{"formula": "amorphous SiO2 surface bearing 4.1 OH groups per nm²", "case": "reaction O-H* + Zr(NMe2)4 → O-Zr(NMe2)3* + HNMe2 (Zr(NMe2)4 = tetrakis(dimethylamido)zirconium) at a full inhibitor layer of bis(dimethylamino)dimethylsilane (bound by SiMe2(NMe2)2 + H* → SiC4H12N* + C2H7N; 2.1 per nm²), 1.45 nm² cell, gas at 10 Pa", "xc": "transition-state theory on rev-vdW-DF2//r2SCAN+rVV10", "remark": "not checked against measurements; one patch of a glass that a learned potential made; the slab has a lower form; with estimated vibrations", "Arrhenius parameter Ea for the rate constant from the adsorbed state at 250 °C [eV]": 0.68, "base-10 logarithm of the unimolecular rate constant from the adsorbed state in s⁻¹ at 250 °C": 3.5, "log10 of the reverse rate constant in s⁻¹ at 250 °C": 4.7, "log10 of the reactive sticking coefficient at 250 °C": -10.4}
{"formula": "bare Ru(0001)", "case": "reaction MoO2Cl2 → MoO2Cl* + Cl* at a full inhibitor layer of butylphosphonic acid (bound by BuPO3H2 → PC4H10O3* + ½ H2; 5.7 per nm²), 1.57 nm² cell, gas at 10 Pa", "xc": "transition-state theory on optB88-vdW//r2SCAN+rVV10", "remark": "not checked against measurements; an inhibitor lifts off the surface, over an unknown barrier; includes a rearrangement of the surface; the adsorbed precursor is ionized, so this holds only at about one per cell; the inhibitors move aside, over an unknown barrier; the reference layer relaxed to a lower form; the top may be a constrained point on the way into the layer; with estimated vibrations", "Arrhenius parameter Ea for the rate constant from the adsorbed state at 400 °C [eV]": 0.81, "base-10 logarithm of the unimolecular rate constant from the adsorbed state in s⁻¹ at 400 °C": 6.2, "log10(forward TOF / s⁻¹) at 400 °C, without the back reaction": 0.5}
{"formula": "amorphous Si3N4 with 4.3 NH2 and 4.3 NH per nm²", "case": "reaction N-H* + Si2Cl6 → N-Si(SiCl3)Cl2* + HCl, 1.16 nm² cell, gas at 10 Pa", "xc": "transition-state theory on HSE06-D3(BJ)//r2SCAN+rVV10", "remark": "r2SCAN+rVV10 missed its lab check on sticking probabilities; includes a surface proton's move; its edge-sharing tetrahedra may be unusually reactive; one patch of a glass that a learned potential made; the slab has a lower form", "Arrhenius parameter Ea for the rate constant from the adsorbed state at 250 °C [eV]": 0.66, "base-10 logarithm of the unimolecular rate constant from the adsorbed state in s⁻¹ at 250 °C": 6.1}
{"formula": "amorphous HfO2 with 6.7 OH per nm²", "case": "reaction O-H* + HfCp(NMe2)3 → O-Hf(C5H5)(NMe2)2* + HNMe2 (HfCp(NMe2)3 = (cyclopentadienyl)tris(dimethylamido)hafnium) at a full inhibitor layer of bis(dimethylamino)dimethylsilane (bound by SiMe2(NMe2)2 + H* → SiC4H12N* + C2H7N; 1.7 per nm²), 1.19 nm² cell, gas at 10 Pa", "xc": "transition-state theory on rev-vdW-DF2//r2SCAN+rVV10", "remark": "not checked against measurements; one patch of a glass that a learned potential made; with estimated vibrations", "Arrhenius parameter Ea for the rate constant from the adsorbed state at 250 °C [eV]": 2.05, "base-10 logarithm of the unimolecular rate constant from the adsorbed state in s⁻¹ at 250 °C": -11.7, "log10 of the reactive sticking coefficient at 250 °C": -26.0}